Simulation summary

Within scalar-relativistic ωB97M-V, an isolated neutral F–Bi atom pair (lowest state identified, atoms colliding head-on, vs. initial relative kinetic energy) (remark: not checked against measurements) is found to have a closest-approach distance at 300 eV of 0.750 Å, a closest-approach distance at 1000 eV of 0.527 Å and a closest-approach distance at 3000 eV of 0.3574 Å.